Simulation summary

[r2SCAN+rVV10] cubic antiperovskite BiSr₃N(100), outermost layer a half layer of Sr₂N, subsurface SrBi, from the bulk band edges: electron affinity (EA) = 1.51 eV
[r2SCAN] RuSbAs(011) [Pmn2₁], outermost layer a half layer of Sb, subsurface Sb and Ru, from the bulk band edges: electron affinity (EA) = 4.46 eV
[HSE06] 57R-SiC [R3m], (01-12) surface, ending in SiC (out of Si4C4) over half a plane of Si4C4, Si3C3 (out of Si4C4), Si2C2 (out of Si3C3) and Si4C4, from the bulk band edges: electron affinity (EA) = 3.37 eV; vs expt.: SiC (6H, P63mc): electron affinity = 3.3 eV
[HSE06] CaCl2-type PtO₂(110), outermost layer O, subsurface O and 2 Pt, from the bulk band edges: electron affinity (EA) = 6.49 eV